With HSE06 ΔSCF on r2SCAN+rVV10 geometries, we obtain for a C atom (bonded to H, 2 C and Hf; one of 10 alike) of intact adsorbed HfCp2Me2 on hydroxylated m-HfO₂(1̄11) slab with 2.3 singly coordinated and 2.3 bridge-bonded OH groups per nm² of surface (0.76 nm⁻² coverage) (remark: its lab check passed, but had no case like this) an EB(C 1s) (adsorbate-free surface E_vac = 0, calibrated to one experimental line) of 290.13 eV.
With r2SCAN ΔSCF on r2SCAN+rVV10 geometries, we obtain for a C atom (in C3H6O; bonded to O and 2 C, and to C of the surface) of reacted acetone (turned into C4H9O (with CH3 from the slab, on Si)) on amorphous SiO2 with 2.1 OSiMe3 and 2.1 OH per nm² (coverage 0.69 per nm²) (remark: its lab check passed, but had no case like this; one small patch, and a learned potential made the glass; the surface is metastable, as it has a lower form; other products may be lower) an EB(C 1s) (adsorbate-free surface E_vac = 0, calibrated to one experimental line) of 291.43 eV.